According to BEEF-vdW, indium substituting for aluminum (site 1 of 2) in Al$_{3}$Hf$_{12}$Ti in P4/mmm (1 out of 6) has an electronic DOS in a window of about ±0.4 eV centered on the Fermi energy of 1.037 states/eV per atom.